Computed values

Task: estimate the DFT-r2SCAN result for Ta substituting for Nb (Ta_{Nb}) in Nb2IrRh (P4/mmm) (1 out of 16).
Answer: energy of substitution -0.13 eV

Q: What does r2SCAN+SOC give for Pt substituting for Au (5-fold site) in LaAu3In4 (P4/mmm) (1 in 12) (remark: doubtful: it includes the strain energy of another functional's geometry)?
A: The energy of substitution is -0.43 eV.

Q: What does DFT-r2SCAN give for Ga substituting for Li (Ga_{Li}) in ilmenite-type LN (1 out of 8)?
A: The energy of substitution is 3.86 eV.

Q: What does DFT-r2SCAN give for In substituting for Ca (In_{Ca}) in CaCu2O3 (Pmmn) (1 out of 8)?
A: The energy of substitution is 3.16 eV.

Q: What does DFT-PBEsol give for F substituting for O (F_{O}) (site 3 of 4) in mullite-type Bi2Fe4O9 (1 out of 18) (remark: not the ground state; doubtful: the cells may be in different spin or electronic states, so their differences needn't come from the stated change)?
A: The energy of substitution is 0.62 eV.

Q: What does DFT (LDA) give for Zn substituting for In (Zn_{In}) (site 1 of 2) in Cu2HgIn2S5 (P1) (1 out of 8) (remark: doubtful: it includes the strain energy of another functional's geometry)?
A: The energy of substitution is -0.04 eV.

Task: estimate the PET-OMat-S (machine-learned potential) result for Cd substituting for Pd (site 2 of 3) in Ca4Pd3Sb8 (P-4m2) (1 in 6).
Answer: energy of substitution 1.11 eV

Task: estimate the DFT-PBEsol result for Ti substituting for Hf in Hf2PdSi2 (P4/mbm) (1 in 12).
Answer: energy of substitution 0.23 eV

Task: estimate the MACE-MPA-0 (machine-learned potential) result for Ge substituting for As (Ge_{As}) (site 3 of 3) in Al6P2As3Sb (P3m1) (1 out of 9).
Answer: energy of substitution 1.55 eV

Task: estimate the BLYP result for P substituting for O (P_{O}) (site 2 of 3) in Pb3Hf2SnO9 (P3m1) (1 out of 18) (remark: doubtful: it includes the strain energy of another functional's geometry).
Answer: energy of substitution 5.65 eV

Task: estimate the DFT (LDA) result for Si substituting for Bi (Si_{Bi}) in GeBi2Te4 (R-3m) (1 out of 8) (remark: doubtful: it includes the strain energy of another functional's geometry).
Answer: energy of substitution 0.84 eV

Q: What does PET-OMat-S (machine-learned potential) give for Pt substituting for Ni (Pt_{Ni}) in BaNiSnGe2 (I4mm) (1 out of 5)?
A: The energy of substitution is -1.05 eV.

Q: What does MACE-MPA-0 (machine-learned potential) give for Ta substituting for Sc in ScAl2 (P63/mmc) (1 in 12)?
A: The energy of substitution is 1.10 eV.

Task: estimate the DFT-r2SCAN result for Pb substituting for Al (Pb_{Al}) in TaFe2Al (P4/mmm) (1 out of 8).
Answer: energy of substitution 3.59 eV

Task: estimate the DFT-r2SCAN result for P substituting for Se (site 2 of 4) in Cd5Hg3S4Se4 (R3m) (1 in 12).
Answer: energy of substitution 1.47 eV

Q: What does DFT-PBEsol give for V substituting for Hf in C14 HfMn2 (P63/mmc) (1 in 12) (remark: doubtful: the cells may be in different spin or electronic states, so their differences needn't come from the stated change)?
A: The energy of substitution is 0.74 eV.